Calculated properties

the ruthenium tantalum niobium oxide RuTa2NbO8 [Cmmm] was studied in LDA, where its volume per atom equals 11.3 Å³ per atom.